formula, symmetry, case, theory, shear modulus (at small strain) [GPa]
cubic trinickel aluminide (Ni3Al), Pm-3m, "L1₂, sheared along [-1-12] on (111), normal and other shear stresses relaxed", DFT-PBEsol, 67